{"compound": "ordered CoGe₀.₂₅Si₀.₇₅", "space_group": "#6", "method": "r²SCAN+rVV10", "net magnetic moment [μB/atom]": 0.23}
{"compound": "PbHgFe₄", "space_group": "#187", "system": "in the Ru₄HgPb lattice", "method": "DFT-PBEsol", "remark": "doubtful", "net magnetic moment [μB/atom]": 1.75}
{"compound": "Cd₂Cu₃Co₃N₂", "space_group": "#115", "method": "HSE03", "net magnetic moment [μB/atom]": 0.47}
{"compound": "PdPtFeMn", "space_group": "#47", "system": "in the MnFePtNi lattice", "method": "DFT-PBE", "net magnetic moment [μB/atom]": 0.00}